Pd3PtCu6 [P21/m] by DFT (r2SCAN) => DOS(EF) (with SOC) 0.25 per eV per atom
Cs3Tl2I2Br5 [I4/mmm] by r²SCAN+rVV10 => DOS(EF) (with SOC) 0.22 per eV per atom
Hf2Pd3Zn [P4mm] by DFT (r2SCAN) => DOS(EF) (with SOC) 0.37 per eV per atom
RuPd2Pt2 [R-3m] by DFT (r2SCAN) => DOS(EF) (with SOC) 1.39 per eV per atom
Am2O2Se [P-3m1] by DFT (r2SCAN) => DOS(EF) (with SOC) 1.09 per eV per atom
TiW6Cr [P4/mmm] by DFT (r2SCAN) => DOS(EF) (with SOC) 0.36 per eV per atom, cohesive energy including spin-orbit coupling 6.69 eV/atom
YbAuBi [P63mc] by r²SCAN+rVV10 => DOS(EF) (with SOC) 0.41 per eV per atom
LaZnSbO [P4/nmm] by DFT (r2SCAN) => DOS(EF) (with SOC) 0.004 per eV per atom
TaPtCu [Imm2] by DFT (r2SCAN) => DOS(EF) (with SOC) 0.41 per eV per atom, cohesive energy including spin-orbit coupling 5.95 eV/atom
Tl12PoS5 [C2/m] by r²SCAN+rVV10 => DOS(EF) (with SOC) 0.06 per eV per atom
Ti2FePt9 [P4/mmm] by DFT (r2SCAN) => DOS(EF) (with SOC) 0.40 per eV per atom, cohesive energy including spin-orbit coupling 5.73 eV/atom
BaPt4Au8 [I4/mmm] by DFT (r2SCAN) => DOS(EF) (with SOC) 0.48 per eV per atom
TiPd4Au3 [I4/mmm] by DFT (r2SCAN) => DOS(EF) (with SOC) 0.53 per eV per atom
K2UPuTe4 [P2/m] by r²SCAN+rVV10 => DOS(EF) (with SOC) 0.35 per eV per atom
Co3SnGe2 [P6/mmm] by DFT (r2SCAN) => DOS(EF) (with SOC) 0.32 per eV per atom
YTe [P63/mmc] by r²SCAN+rVV10 => DOS(EF) (with SOC) 0.25 per eV per atom
Sr3Pb3Cu3O8Cl [Pm] by r²SCAN+U+rVV10 => DOS(EF) (with SOC) 0.06 per eV per atom
PdPt9In2 [P4/mmm] by DFT (r2SCAN) => DOS(EF) (with SOC) 0.93 per eV per atom
ScAuAl4Ge2 [R-3m] by DFT (r2SCAN) => DOS(EF) (with SOC) 0.22 per eV per atom
Ta2Nb7 [C2/m] by DFT (r2SCAN) => DOS(EF) (with SOC) 1.35 per eV per atom, cohesive energy including spin-orbit coupling 6.61 eV/atom
Hf3Zr3CoSb2 [P-62m] by DFT (r2SCAN) => DOS(EF) (with SOC) 0.65 per eV per atom
MnI3 [C2/m] by r²SCAN+U+rVV10 => DOS(EF) (with SOC) 0.81 per eV per atom
Sr4Mg3Ir2 [C2/m] by DFT (r2SCAN) => DOS(EF) (with SOC) 0.57 per eV per atom
ThRh2 [P63/mmc] by DFT (r2SCAN) => DOS(EF) (with SOC) 0.22 per eV per atom